First-principles data

PET-OMat-S (machine-learned potential) predicts that Ca2CoPt3 in R-3m, No. 166 (remark: not the ground state; without LO-TO splitting) has a highest zone-center phonon frequency of 240 cm⁻¹.

DFT (PBEsol) predicts that CdHgS2 in C2, No. 5 (+2.4% (010) biaxial strain) (remark: doubtful) has a mean electronic relative permittivity of 9.315 and a long-wavelength refractive index (mean over directions) of 3.052.

DFT (r2SCAN) predicts that Ta2NbMn3Co3Ga3 in Imm2 has a volume of 12.8 Å³ per atom.

DFT (r2SCAN) predicts that SnHfSi2O8 in Cmmm, No. 65 (with the lattice vectors of SnGeSi2O8) has a mean distance to the nearest neighbour of 1.783 Å and a mean distance from the Hf site to its 6 nearest neighbours of 1.998 Å.

DFT (r2SCAN) predicts that SrRhAl6 in P4/mmm, No. 123 has a density of states within about 0.2 eV of the Fermi level of 0.336 states/eV per atom.

mBEEF gives Ga2Al2BP5 in R3m a computed band gap of 1.29 eV.

DFT-LDA predicts that InZn2Sn in Fm-3m, No. 225 has a density of states within about 0.2 eV of the Fermi level of 0.415 states/eV per atom.

r2SCAN+D3(BJ) gives SrMg2P2O8 in R-3, No. 148 (remark: without LO-TO splitting) a highest zone-center phonon frequency of 1195 cm⁻¹.

AM05 predicts that LuAu2In2 in I4/mmm, No. 139 (remark: doubtful: it includes the strain energy of another functional's geometry) has a formation energy of -0.37 eV per atom.

PET-MAD-S 1.6 (machine-learned potential) gives Ca3PN3 in P4/mmm a formation energy of -0.90 eV per atom.

hybrid DFT (HSE06) gives ZrPtCu2 in Cmcm, No. 63 a computed band gap of 0.00 eV.

OFR2 predicts that Ta2VN3 in P-62c has a formation energy of -1.31 eV per atom.

DFT (PBEsol) predicts that Ag2Al2STeSe2 in C2, No. 5 (remark: doubtful) has a mean electronic relative permittivity of 7.574 and a long-wavelength refractive index (mean over directions) of 2.752.

DFT (PBEsol) gives Ca2CdZn3Te6 in P3m1, No. 156 a hole mass (harmonic mean over directions) of 0.295 m_e.

DFT-LDA gives Pb2SSe in C2/m, No. 12 (remark: doubtful: the gap is so narrow that the bands may be inverted) a hole mass (harmonic mean over directions) of 0.103 m_e.

SOGGA gives Rb2TaNbO6 in Imm2, No. 44 (with the lattice vectors of K2TaNbO6) a mean electronic relative permittivity of 5.737 and a long-wavelength refractive index (mean over directions) of 2.395.

DFT (r2SCAN) gives InCu3S2 in C2/m (remark: doubtful) a hole mass (harmonic mean over directions) of 0.435 m_e.

DFT (r2SCAN) predicts that AuInTe2 in P1, No. 1 (+1.6% (001) biaxial strain) has an energy relative to the unstrained cell of 2.684 meV/atom and a mean in-plane stress, positive in tension of 0.798 GPa.

PBEsol+D3 gives AlGa3S4F4 in P3m1, No. 156 a formation energy of -1.67 eV per atom.

rVV10 gives SnPbSeTe in Pmc21 a volume of 32.3 Å³ per atom.

LDA (VWN) predicts that Au3Zn2 in Immm, No. 71 has a density of states within about 0.2 eV of the Fermi level of 0.246 states/eV per atom.

DFT (PBEsol) predicts that Pb5Sn3Se8 in R-3m, No. 166 (with the lattice vectors of Cd5Sn3Se8) (remark: without LO-TO splitting) has a highest zone-center phonon frequency of 183 cm⁻¹.

DFT (r2SCAN) predicts that YZrB4 in P6/mmm, No. 191 has a lattice constant a of 3.219 Å, a lattice constant c of 7.449 Å, a density of 5.548 g/cm³ and a mean distance to the nearest neighbour of 2.117 Å.

DFT (r2SCAN) gives AlIn3GeO8 in Cm, No. 8 (with the lattice vectors of AlGa3GeO8) a lowest optical phonon at the zone centre (negative if imaginary) of 51.91 cm⁻¹, a mean electronic relative permittivity of 3.841 and a long-wavelength refractive index (mean over directions) of 1.960.